DFT results

Compound & Space group & System & Method & Remark & Result & experimental value \\
\hline
Co2 Fe3 Ni1(11-20) surface & #164 & 6.0 Å film & SevenNet-l3i5 (machine-learned potential) & - & surface energy 2.86 J/m² & - \\
Be1 Mg2 S2 Se1 & #156 & neutral antisite magnesium on the beryllium sublattice (Mg$_\text{Be}$), 24-atom cell, from the pure elements & MACE-MPA-0 (machine-learned potential) & - & formation energy -1.53 eV & - \\
FeB & Pnma & (001) surface, 5.9 Å film & MS2 & doubtful: it includes the strain energy of another functional's geometry & surface energy 2.70 J/m² & - \\
Br4 Cd3 F2(100) surface & #139 & 11.9 Å film & PET-MAD-S 1.6 (machine-learned potential) & - & surface energy 0.17 J/m² & - \\
Co1 Mn1 S2(11-20) surface & #166 & 3.4 Å film & PBEsol & doubtful & mean distance to the nearest neighbour 2.165 Å; distance between the film's outermost nuclei 2.251 Å; shortest distance between two atoms 2.149 Å & - \\
digallium pentatelluride & #87 & neutral gallium vacancy defect (Vac$_\text{Ga}$), 28-atom cell, Te-rich & PBE+D3 & doubtful: it includes the strain energy of another functional's geometry & formation energy 2.16 eV & - \\
YNbO4 & P2/c & - & r2SCAN & - & lattice constant a 5.108 Å; lattice constant b 5.432 Å; lattice constant c 5.313 Å; density 5.566 g/cm³; mean distance to the nearest neighbour 1.969 Å; β of the conventional cell 95.67 ° & YNbO4 (β-fergusonite, C2/c): density = 5.57 g/cm³ (calculated from cell) \\
GaAl5PSb5 & Pm & - & r²SCAN+D3(BJ) & doubtful: it includes the strain energy of another functional's geometry & formation energy -0.27 eV per atom & - \\